First-principles data

HSE06 gives an interstitial iron atom (Fe(i)) in silicon (charge +1, spin 3/2, about C3v symmetry, nucleus: Si with 4 Si at 2.33 to 2.35 Å, 4.8 Å from the atom with the most spin) (remark: the isotropic part lacks core polarization) an isotropic hyperfine constant a(²⁹Si) of -5.86 MHz and a ²⁹Si anisotropic hyperfine parameter b (with A∥ = a + 2b) of -1.13 MHz.